Calculated properties

dielectric-dependent PBE0 predicts that the amorphous Ba0.7Sr0.3O–4H-SiC interface (remark: a learned potential made the glass) has a calculated insulator bandgap E_g of 4.050 eV.